amorphous In-Ga-Zn oxide (In:Ga:Zn = 1:2:1), O atom (bonded to 1 In, 1 Ga and 1 Zn at 1.82 to 2.10 Å), defect-free, quenched sample 3; r²SCAN (remark: such values missed their lab check; a learned potential made the glass); quadrupole coupling C_Q of ¹⁷O: 4.58 MHz; field-gradient asymmetry η: 0.66
acidic hydrolysis of [B(OH)₃-F]⁻ at the B-F bond by H₃O⁺(aq), dissociative route in 1 M etchant with 3 extra explicit solvent waters; r2SCAN-D4/SMD//B3LYP-D4 (remark: this method missed its lab check); Gibbs energy barrier at 25 °C (largest rise from the reactants or any minimum reached first): 37.5 kJ/mol; log10 of the Eyring rate per bond in s⁻¹ (25 °C, 1 mol/L of etchant): 6.2
AlMe3 adsorbed on Si(111), with one H on each top Si atom, coverage 0.87 per nm², intact; r2SCAN+rVV10; deformation energy of the surface: 0.01 eV; deformation energy of the adsorbate: 0.04 eV; interaction energy of the deformed adsorbate and surface: -0.45 eV; nonlocal dispersion term of the adsorption energy: -0.24 eV
TiOF + F⁻ channel of DEA to gaseous TiOF₂; CCSD(T)//ωB97X-D3(BJ) (remark: not checked against measurements; some of this molecule's thresholds have a large triples correction); thermochemical threshold energy at 0 K: 3.21 eV